First-principles data

CsTaW6SbO24(NO2) (R3, No. 146), element: O; HSE06, with a core hole and no reference; mean O 1s binding energy with a core hole in HSE06: 527.19 eV
LaNb7O19 (P321, No. 150); HSE06, with a core hole and no reference; mean O 1s binding energy with a core hole in HSE06: 526.62 eV